Calculated properties

rev-vdW-DF2 gives the band of the O-H stretch of weakly hydrogen-bonded OH bonded to Si (the lower in wavenumber of 2 such; 2 modes per cell) at the reacting site before the step O-H* + HfCp(NMe2)3 → O-Hf(C5H5)(NMe2)2* + HNMe2 on hydroxylated α-cristobalite SiO2(101) (single silanols, 4.9 OH/nm²) (slab model with a cell area of 1.6 nm²) (remark: not checked against measurements) a surface-normal component of the infrared intensity per cell of 33 km/mol.